Computed values

crystal, space group, system, method, remark, result, experiment
Ga2BP3, P3m1, -, rev-vdW-DF2, doubtful, mean electron mass 0.40 m_e, -
monoclinic ordered Hf₀.₂₅Ti₀.₇₅O₂, Cm, -, GLLB-SC, -, theoretical smallest direct gap 5.253 eV, -
TiSiO4, Cmmm, -, PBE+U, -, mean electron mass 0.87 m_e, -
rhombohedral Co₃NiSi₈, R3̄m, -, GFN1-xTB (tight binding), -, volume 13.9 Å³/atom, -
trigonal ordered Ga₀.₅Al₀.₅N, P3m1, -, LDA, doubtful: it includes the strain energy of another functional's geometry, energy relative to the Cm structure 2.34 meV/atom, -
trigonal Ag₂HfMgSe₄, P3̄m1, -, GGA-PBE, -, density of states within about 0.2 eV of the Fermi level 0.465 states/eV per atom, -
ordered MoSe₀.₅S₁.₅, -, "2D sheet, uniaxial strain of -2.4% parallel to the shortest primitive vector", GFN1-xTB (tight binding), -, mean electron mass 0.57 m_e, -
monoclinic Ge₂O₆Ti, C2, "ε_[001] = +3%, uniaxial", GGA-PBEsol, -, lattice constant a 9.464 Å; lattice constant b 4.970 Å; lattice constant c 5.953 Å; density 3.430 g/cm³; mean distance to the nearest neighbour 1.755 Å; shortest distance from Ge to its first shell of neighbours 1.741 Å, -
orthorhombic MgW, Cmmm, -, GGA-PBEsol, -, lattice constant a 3.344 Å; lattice constant b 4.233 Å; lattice constant c 4.700 Å; density 10.39 g/cm³; mean distance to the nearest neighbour 2.697 Å; shortest distance from Mg to its first shell of neighbours 2.697 Å, -
monoclinic N₃Sc₂Y, P2₁/m, -, SCAN, -, hole mass (harmonic mean over directions) 0.362 m_e, -
tetragonal Co₃Nb₂Ru₃, P4̄m2, -, GGA-PBE, doubtful: it includes the strain energy of another functional's geometry, energy of formation -0.14 eV/atom, -
trigonal ordered SnS₀.₅Se₁.₅, P3̄m1, +1% biaxial (0001) strain at constant perpendicular cell length, PBE+D3(BJ), -, "hole mass (harmonic mean over directions) 0.603 m_e; energy relative to the unstrained cell 2.010 meV/atom; mean in-plane stress, positive in tension 1.312 GPa", -
rhombohedral ClCu₃S₃Te, R3m, shear strain of +3% between the [11̄00] and [112̄0] directions, GGA-PBEsol, -, energy relative to the unstrained cell 1.439 meV/atom; shear stress 0.788 GPa, -
hexagonal La₂O₃, P3̄m1, "(0001) biaxial strain, ε = -3%", HSE06@PBE, -, theoretical band gap 5.64 eV, unstrained La2O3 (P-3m1): band gap 5.5 eV
orthorhombic Fe₂Ni₂O, Cmmm, "ε_[001] = -1.5%, uniaxial", GGA-PBE, -, theoretical band gap 0.00 eV, -
orthorhombic ordered PbHf₀.₅Ti₀.₅O₃, Pmm2, -, SevenNet-0 (machine-learned potential), -, volume 14.0 Å³/atom, -
monoclinic ordered W₀.₇₅Mo₀.₂₅, P2/m, "ε_[100] = +0.75%, uniaxial", LDA, -, volume 15.4 Å³/atom, -
Nb₂S₈TaV, -, "2D sheet, biaxial in-plane strain ε = -2.4%", WC, -, work function 5.43 eV, -
trigonal ordered Ta₀.₅Nb₀.₅N, P3m1, -, PET-MAD-S 1.6 (machine-learned potential), -, lowest optical phonon at the zone centre (negative if imaginary) 108.6 cm⁻¹, -
monoclinic ordered In₀.₁₂₅Al₀.₈₇₅N, Pm, lattice fixed to that of GaAl₇N₈, HSE06@PBE, -, theoretical band gap 4.33 eV, -
monoclinic C₈NbSi₇, Cm, -, SevenNet-0 (machine-learned potential), -, bulk modulus 195 GPa, -
HfSSe, P-3m1, -, PBE+D3(BJ), doubtful, lattice constant c 11.84 Å, c = 6.061 Å (CdI2 type)
orthorhombic Ba₃O₉Ti₂Zr, Pmm2, at p = 4 GPa, GGA-PBE, -, mean electron mass 0.74 m_e, -
trigonal AuGaSSe, P3̄m1, -, PBE+D3(BJ), -, energy of formation -0.14 eV/atom, -